First-principles data

According to RPBE on r²SCAN+rVV10 geometries, one Nb atom on free-standing graphene with a trivacancy (remark: not checked against measurements; leaving the opening costs more) has a cross-layer diffusion barrier starting at the landing site of 0.02 eV.

According to HSE06+rVV10 on r²SCAN+rVV10 geometries, one Mg atom on free-standing monolayer h-BN with a single N vacancy (remark: not checked against measurements) has a penetration barrier from above, relative to the landing site of 3.35 eV and a bottom-to-top penetration barrier (E$_b$) from the as-landed adsorbed state of 3.35 eV.